Calculations on a neutral Pt vacancy in ScHfPt (Pnma) (24-atom cell) with HSE06 yield an electronic density of states near the Fermi level (within about 0.4 eV) of 0.466 states/eV per atom.

With optB88-vdW, we obtain for the neutral point defect Ti(Pd) (site 3 of 3) in Ti₂Pd₃Te₈Se₂ (P3m1) (45-atom supercell) an electronic density of states near the Fermi level (within about 0.4 eV) of 0.580 states/eV per atom.

With PBEsol, we obtain for PtCuAg₄ (C2/m) an electronic density of states near the Fermi level (within about 0.4 eV) of 0.329 states/eV per atom and a mixing enthalpy with respect to C2/m PtCu₅ and C2/m PtAg₅ of 57.16 meV per atom.

With HISS, we obtain for the neutral point defect In(Ir) in Ti₂Ir₂In (P4/mbm) (40-atom supercell) an electronic density of states near the Fermi level (within about 0.4 eV) of 0.369 states/eV per atom.

With LDA, we obtain for the point defect Zn(In) (site 5 of 5) in In₅AlN₄P₂ (P3m1) (20% Zn-doped) an electronic density of states near the Fermi level (within about 0.4 eV) of 0.145 states/eV per atom.

With HSE06, we obtain for Ti8N4O (P-4m2) an electronic density of states near the Fermi level (within about 0.4 eV) of 0.433 states/eV per atom.

Calculations on Sc₂HfRu₃ (P-3m1) with r²SCAN yield an electronic density of states near the Fermi level (within about 0.4 eV) of 0.618 states/eV per atom.

Calculations on the neutral point defect Te(Ge) in Y₈Ge₃SbTe₄ (R-3m) (32-atom supercell) with LDA yield an electronic density of states near the Fermi level (within about 0.4 eV) of 0.283 states/eV per atom.

Calculations on the point defect Pb(V) in corundum-type vanadium(III) oxide (R-3c) (substituted fraction x = 1/16) with HSE06 yield an electronic density of states near the Fermi level (within about 0.4 eV) of 0.009 states/eV per atom, a total magnetic moment per cell of 29 μ_B and a maximum local spin moment of 1.695 μ_B.

Calculations on the point defect C(N) (site 2 of 5) in Ga₂Al₄N₅As (Cm) (substituted fraction x = 1/10) with PBEsol yield an electronic density of states near the Fermi level (within about 0.4 eV) of 0.025 states/eV per atom.

Calculations on Sr substituting for Ba (next to 4 Ag and 3 Cu) in Ba2AgCu (Pmc21) (1 in 16) with PBEsol yield an electronic density of states near the Fermi level (within about 0.4 eV) of 0.679 states/eV per atom.

With LDA, we obtain for the neutral point defect Vac(In) (site 2 of 4) in CaY₂In₉ (P4/mmm) (24-atom supercell) (remark: doubtful) an electronic density of states near the Fermi level (within about 0.4 eV) of 0.508 states/eV per atom.

Calculations on the point defect Ag(Ir) (site 2 of 3) in V₃Ir₅ (Amm2) (substituted fraction x = 1/20) with PBEsol yield an electronic density of states near the Fermi level (within about 0.4 eV) of 0.830 states/eV per atom.

Calculations on HfTiV₂Ge₂ (I4mm) with optB88-vdW yield an electronic density of states near the Fermi level (within about 0.4 eV) of 0.641 states/eV per atom.

With SCAN+rVV10, we obtain for the point defect Au(Pt) in V₆PtIn (Pm-3) (substituted fraction x = 1/4) an electronic density of states near the Fermi level (within about 0.4 eV) of 1.157 states/eV per atom.

Calculations on the neutral point defect Vac(In) in SrInSn₄ (Immm) (24-atom supercell) with HSEsol yield an electronic density of states near the Fermi level (within about 0.4 eV) of 0.349 states/eV per atom.

Calculations on Zr₅TiN₆ (P-3m1) with PBEsol yield an electronic density of states near the Fermi level (within about 0.4 eV) of 0.340 states/eV per atom.

Calculations on SrPt₃P (C2/m) with TPSS yield an electronic density of states near the Fermi level (within about 0.4 eV) of 0.401 states/eV per atom.

Calculations on the point defect Na(Nb) in NbPt₂ (Immm) (substituted fraction x = 1/9) with HISS yield an electronic density of states near the Fermi level (within about 0.4 eV) of 0.398 states/eV per atom.

With r²SCAN, we obtain for ZrTa₂N₄ (Cmcm) an electronic density of states near the Fermi level (within about 0.4 eV) of 0.368 states/eV per atom.

Calculations on the point defect Cd(Pd) in CaPd₄Sn₂ (I4/mcm) (substituted fraction x = 1/16) with HSE06 yield an electronic density of states near the Fermi level (within about 0.4 eV) of 0.329 states/eV per atom.

Calculations on the neutral point defect Vac(Al) in PtCuAl (P-3m1) (36-atom supercell) with r²SCAN+D3(BJ)-ATM yield an electronic density of states near the Fermi level (within about 0.4 eV) of 0.328 states/eV per atom.

Calculations on the neutral point defect Vac(Mg) in MgScIr₄Ga₂ (P4/mmm) (32-atom supercell) with r²SCAN yield an electronic density of states near the Fermi level (within about 0.4 eV) of 0.297 states/eV per atom.

With HSE06, we obtain for the point defect N(O) (next to 2 Sc and 1 W) in Sc₂WBiO₈ (Cmmm) (substituted fraction x = 1/16) an electronic density of states near the Fermi level (within about 0.4 eV) of 0.074 states/eV per atom.

With r²SCAN, we obtain for the point defect Cd(Au) in BaAuCu (P-6m2) (substituted fraction x = 1/8) (remark: doubtful) an electronic density of states near the Fermi level (within about 0.4 eV) of 0.427 states/eV per atom.

Calculations on the point defect Zn(Ag) (site 3 of 4) in Au₅Ag₄In₆ (Cm) (substituted fraction x = 1/12) with vdW-DF-C09 yield an electronic density of states near the Fermi level (within about 0.4 eV) of 0.347 states/eV per atom.

Calculations on the point defect Au(Zn) (10-fold site) in ZrCu₂Zn₁₀ (P-1) (substituted fraction x = 1/20) with LDA yield an electronic density of states near the Fermi level (within about 0.4 eV) of 0.314 states/eV per atom.

Calculations on the point defect Nb(Mo) in TaMoAs₂ (P-3m1) (substituted fraction x = 1/9) with r²SCAN+SOC yield an electronic density of states near the Fermi level (within about 0.4 eV) of 0.423 states/eV per atom.

With HSE06, we obtain for the point defect Pb(Mg) in BaCa₂Mg₂Sn₂ (R-3m) (substituted fraction x = 1/8) an electronic density of states near the Fermi level (within about 0.4 eV) of 0.214 states/eV per atom.

With HSE06, we obtain for a neutral Se vacancy (site 3 of 4) in RbTi5Se8 (C2/m) (28-atom cell) an electronic density of states near the Fermi level (within about 0.4 eV) of 0.272 states/eV per atom.

Calculations on Ir₃InAl₂ (P4/mmm) with r²SCAN (remark: doubtful) yield an electronic density of states near the Fermi level (within about 0.4 eV) of 0.239 states/eV per atom.

With r²SCAN+SOC, we obtain for the point defect O(N) (site 3 of 6) in Ta₃Nb₄CN₆ (I4mm) (16.7% O-doped) an electronic density of states near the Fermi level (within about 0.4 eV) of 0.406 states/eV per atom.